r2SCAN+rVV10 predicts that P63/mmc Ru(0001) on Fm-3m Na2S(111) has a minimum atom–atom distance between film and substrate of 3.05 Å and an interface dipole potential of 2.27 eV.
HSE06 with r2SCAN's spin-orbit shift predicts that a TeO$_{2}$/In2Se3-oct van der Waals heterostructure has a calculated band gap of In$_{2}$Se$_{3}$-oct of 1.50 eV and a calculated band gap of TeO$_{2}$ of 3.67 eV.
r2SCAN+rVV10 predicts that monolayer WSSe (S side down) on TiN(100) has an unrelaxed work of separation W$_{sep}$ of 0.658 J/m², an interlayer distance of 2.97 Å, a contact work function of 2.86 eV and a vacuum level (VL) shift due to the added sheet of 0.645 eV.
r2SCAN+rVV10 with HSE06 band edges predicts that I41/amd HfSiO4(110) on P42/mnm SnO2(101) has a hole barrier from HfSiO$_{4}$ into SnO$_{2}$ of -0.385 eV and an electron barrier from SnO$_{2}$ into HfSiO$_{4}$ of 4.05 eV.
r2SCAN+rVV10 gives P63/mmc MoTe2(0001) on Cmcm InBr(111) an interfacial work of separation of 0.318 J/m², a minimum atom–atom distance between film and substrate of 3.44 Å and an interface dipole potential of -0.0557 eV.
r2SCAN+rVV10 predicts that In(101) bonded to rock salt-type VN(110) has an interfacial work of separation of 1.87 J/m², an adhesion work (no more than twice the surface energy of the metal) of 1.03 J/m², a contact angle of 0 degrees and an interfacial distance of 2.13 Å.
r2SCAN+rVV10 with HSE06 band edges gives CdBr2 on ZrSSe (remark: this method failed a lab check: barrier for holes) a hole barrier from ZrSSe into CdBr$_{2}$ of 1.57 eV.
r2SCAN+rVV10 predicts that a film of Ag(110) on ZnSiAs$_{2}$(101) (remark: this method failed a lab check: work of separation) has an interfacial work of separation of 1.04 J/m².
r2SCAN+rVV10 with HSE06 band edges predicts that the Ti$_{3}$C$_{2}$Cl$_{2}$/HfSe$_{2}$ monolayer contact (remark: this method failed a lab check: a barrier's change between two contacts, against spectra) has a Schottky barrier to the conduction band of 0.236 eV and a Schottky barrier to the valence band of 0.900 eV.
r2SCAN+rVV10 predicts that Pm-3m LaPd3(100) on P21/c Ag2SiS3(001) has a minimum atom–atom distance between film and substrate of 2.38 Å and an interface dipole potential of 0.236 eV.
r2SCAN+rVV10 with HSE06 band edges gives a Na(110)/TaVO$_{5}$(100) Schottky contact (remark: this method failed a lab check: a barrier's change between two metals on one substrate) a Schottky barrier to the conduction band of 0.0197 eV and a Schottky barrier to the valence band of 3.48 eV.
r2SCAN+rVV10 predicts that a film of LiI(111) on Li$_{3}$P(0001) has an interfacial work of separation of 0.673 J/m², a minimum atom–atom distance between film and substrate of 2.40 Å and an interface dipole potential of -0.421 eV.